Simulation summary

the exchange reaction Sc(CH3)Br2(g) + Al(CH3)3(g) → Sc(CH3)2Br(g) + Al(CH3)2Br(g) was studied in CCSD(T)//ωB97X-D3(BJ) (remark: not checked against measurements), where its ΔrH(298 K) equals 59.0 kJ mol⁻¹.
the gas-phase reaction between Pt(CH3)2(CO)2 and SiF2 yielding the insertion product Pt(SiF2CH3)(CH3)(CO)2 was studied in PW6B95-D3(BJ)//ωB97X-D3(BJ) (remark: the same calculation in ωB97M-V missed its lab check on transition metals' reaction enthalpies), where its ΔrH(298 K) equals -238.5 kJ mol⁻¹.
the reaction of GeCl3F with HF to form GeCl2F2 and HCl in the gas phase was studied in PBE0-D3(BJ)//ωB97X-D3(BJ), where its ΔrH(298 K) equals 9.6 kJ mol⁻¹.
the gas-phase ligand exchange TiCpCl3 + Zn(C2H5)2 → Ti(C2H5)CpCl2 + Zn(C2H5)Cl was studied in PBE0-D3(BJ)//ωB97X-D3(BJ) (remark: not checked against measurements), where its ΔrH(298 K) equals -9.8 kJ mol⁻¹.